[PBEsol] Ti₃Fe₄Ga in P4/mmm (remark: without LO-TO splitting): highest zone-center phonon frequency = 383 cm-1
[PBEsol] Sc₂O in I4₁/amd, (1 0 1) face, 11.9 Å film: density of states within about 0.2 eV of the Fermi level = 0.965 states/eV per atom
[PBEsol] AuIn₃ in Pmmn: formation energy = -0.11 eV/atom
[HSE06+D3(BJ)] HfTiTe4 in P2/m, Bi substituting for Hf, 1 in 4: density of states within about 0.4 eV of the Fermi level = 0.189 states/eV per atom
[r²SCAN] V₄MoCr₃ in Pmmm, neutral vanadium-site vacancy (next to 4 Cr and 4 Mo), 32-atom cell: density of states within about 0.4 eV of the Fermi level = 0.989 states/eV per atom
[HSE06] MgRh₂ in Fd3̄m: Poisson's ratio (Hill average) = 0.318
[PBEsol] RbClF in I4/mmm, (100) surface, 7.9 Å film: ionization energy = 5.05 eV
[rev-vdW-DF2] ordered MgAcGeI₀.₇₅Br₀.₂₅ in Pm: mean distance from Br to its 3 nearest neighbours = 3.218 Å, mean distance from I to its 3 nearest neighbours = 3.418 Å
[r²SCAN] HfTiPtS6 in P3m1, neutral S-on-Pt antisite, 36-atom cell, from the pure elements (remark: doubtful: it includes the strain energy of another functional's geometry): formation energy = 2.97 eV
[r²SCAN+SOC] YB₆ in Pm3̄m, cadmium substitutional on yttrium, 1 in 8: density of states within about 0.4 eV of the Fermi level = 0.130 states/eV per atom
[rVV10] VSe₂ in Cmcm: density of states within about 0.4 eV of the Fermi level = 0.392 states/eV per atom, spin polarisation near the Fermi level = -30.63 %, largest spin moment on one atom = 0.939 μB
[r²SCAN] ordered In₄.₅Ga₀.₅Pb in Pmmm (remark: doubtful: the k-mesh, or the interpolation on it, may be too coarse): density of states within about 0.4 eV of the Fermi level = 0.382 states/eV per atom